We ran TASK on r²SCAN+rVV10 geometries on 2H-phase MoTe2 (P63/mmc) with 1% N-for-Te substitution (dopant concentration 2.6×10²⁰ cm⁻³) (neutral dopants periodically arranged in the layered bulk, cell fixed to the undoped r2SCAN+rVV10 one, spin-orbit interaction omitted) (remark: not checked against measurements; its carriers are neither clearly free nor bound; the valence band edge is ill-defined) and found that its calculated center of gravity of the majority-spin in-gap impurity band relative to the valence-band maximum is 0.11 eV, its calculated lower edge of the majority-spin in-gap impurity band relative to the VBM is 0.09 eV, its calculated top of the majority-spin in-gap impurity band relative to the VBM is 0.13 eV, its majority-spin in-gap impurity band (IB) filling factor is 97 %, its N contribution to the majority-spin impurity band in the band gap is 7 % and its combined contribution of the sites adjacent to the N dopant to the spin-majority defect band in the gap is 14 %.
When bulk AlAs (F-43m) in which 3.12% of the aluminum sites are occupied by carbon (impurity density 6.8×10²⁰ cm⁻³) (non-SOC calculation, ordered array of neutral impurities, host at its undoped r2SCAN lattice constants) is calculated with LAK on r²SCAN geometries (remark: not checked against measurements), the calculated center of gravity of the majority-spin in-gap impurity band relative to the valence-band maximum is 1.29 eV, the calculated lower edge of the majority-spin in-gap impurity band relative to the VBM is 0.95 eV, the calculated top of the majority-spin in-gap impurity band relative to the VBM is 1.38 eV, the majority-spin in-gap impurity band (IB) filling factor is 97 %, the C contribution to the majority-spin impurity band in the band gap is 23 % and the combined contribution of the sites adjacent to the C dopant to the spin-majority defect band in the gap is 42 %.
We ran LAK on r²SCAN geometries on AlP (F-43m) with O on 3.12% of the P sites (7.6×10²⁰ cm⁻³) (periodic array of neutral dopants, at the undoped r2SCAN lattice, site symmetry 3m, no spin-orbit coupling) (remark: not checked against measurements) and found that its calculated center of gravity of the majority-spin in-gap impurity band relative to the valence-band maximum is 1.49 eV, its calculated lower edge of the majority-spin in-gap impurity band relative to the VBM is 1.32 eV, its calculated top of the majority-spin in-gap impurity band relative to the VBM is 1.54 eV, its majority-spin in-gap impurity band (IB) filling factor is 100 %, its O contribution to the majority-spin impurity band in the band gap is 13 % and its combined contribution of the sites adjacent to the O dopant to the spin-majority defect band in the gap is 37 %.